Computed values

[r²SCAN] BaSrZn₂O₂Te₂ [P3m1, trigonal]: wavenumber of the highest-lying longitudinal polar phonon = 584 cm⁻¹
[r²SCAN] Zn₄B₆O₁₂Se [I-43m, cubic]: wavenumber of the highest-lying longitudinal polar phonon = 1138 cm⁻¹
[r2SCAN and r2SCAN+rVV10] Ba4O3 [P-43m]: wavenumber of the highest-lying longitudinal polar phonon = 351 cm⁻¹
[r²SCAN] SrCaNF [R3m, rhombohedral]: wavenumber of the highest-lying longitudinal polar phonon = 519 cm⁻¹
[r2SCAN+U and HSE06] GaCrF₆ [R-3, rhombohedral]: wavenumber of the highest-lying longitudinal polar phonon = 696 cm⁻¹
[r²SCAN] orthorhombic Y2W3O12 [Pbcn]: wavenumber of the highest-lying longitudinal polar phonon = 1008 cm⁻¹
[r2SCAN and r2SCAN+rVV10] RbTbS₂ [R-3m, rhombohedral]: wavenumber of the highest-lying longitudinal polar phonon = 295 cm⁻¹
[r²SCAN] BaS2O7 [P-1]: wavenumber of the highest-lying longitudinal polar phonon = 1348 cm⁻¹
[r2SCAN and r2SCAN+rVV10] LiSn(NH₂)₃ [P2₁/c, monoclinic]: wavenumber of the highest-lying longitudinal polar phonon = 3559 cm⁻¹
[r2SCAN and HSE06] CuCd₂(PO₄)₂ [P-1, triclinic]: wavenumber of the highest-lying longitudinal polar phonon = 1141 cm⁻¹
[r²SCAN] Sm3AgSiS7 [P63]: wavenumber of the highest-lying longitudinal polar phonon = 569 cm⁻¹
[r²SCAN] Sr2CrN3 [P-1]: wavenumber of the highest-lying longitudinal polar phonon = 900 cm⁻¹
[r²SCAN] wurtz-stannite Cu₂CdSiSe₄: wavenumber of the highest-lying longitudinal polar phonon = 423 cm⁻¹
[r2SCAN+rVV10 and HSE06] MgCr₂Te₄ [Fd-3m, cubic]: wavenumber of the highest-lying longitudinal polar phonon = 268 cm⁻¹
[r2SCAN and r2SCAN+rVV10] P [P2/m, monoclinic]: wavenumber of the highest-lying longitudinal polar phonon = 474 cm⁻¹
[r²SCAN] SrYO(BO₃) [Pnma, orthorhombic]: wavenumber of the highest-lying longitudinal polar phonon = 1347 cm⁻¹
[r²SCAN] chalcopyrite-type BeSiP₂: wavenumber of the highest-lying longitudinal polar phonon = 617 cm⁻¹
[r²SCAN] Li₂CuSb [F-43m, cubic]: wavenumber of the highest-lying longitudinal polar phonon = 362 cm⁻¹
[r²SCAN] Sn₅O₂(PO₄)₂ [P-1, triclinic]: wavenumber of the highest-lying longitudinal polar phonon = 1107 cm⁻¹
[r2SCAN+rVV10 and HSE06] Ni(N₂H₄)₃(NO₃)₂ [P-3c1, trigonal]: wavenumber of the highest-lying longitudinal polar phonon = 3452 cm⁻¹
[r2SCAN and r2SCAN+rVV10] BiGaAl₂Se₆ [C2/c, monoclinic]: wavenumber of the highest-lying longitudinal polar phonon = 444 cm⁻¹
[r2SCAN and HSE06] CuWO₄ [P-1, triclinic]: wavenumber of the highest-lying longitudinal polar phonon = 1034 cm⁻¹
[r²SCAN] MgTiNi₂Sb₂ [I-42d, tetragonal]: wavenumber of the highest-lying longitudinal polar phonon = 288 cm⁻¹
[r2SCAN and r2SCAN+rVV10] MgAl₂Se₄ [I-42m, tetragonal]: wavenumber of the highest-lying longitudinal polar phonon = 439 cm⁻¹